Computed values

Within DFT-r2SCAN, Li3TlTe2Se (P4/mmm) (remark: doubtful: the cell and its end members may not have kept one structure) is found to have an energy of mixing from Li3TlTe3 and Li3TlSe3 in the Pm-3m structure of 19.49 meV/atom.